Computed values

HBr-covered hexagonal La2O3(0001) (7.5 HBr per nm², starting from the bare surface), 1.20 nm² cell by r²SCAN+rVV10 (remark: a rebuilt layer, which a real surface needn't reach; from a provisional projection) -> baseline mean ICOHP per surviving O–La back bond, prior to modification, surface O that goes on to bond 1 added H -3.72 eV, back-bond strength as mean ICOHP after modification, intact O–La bonds of surface O bonded to 1 added H -2.59 eV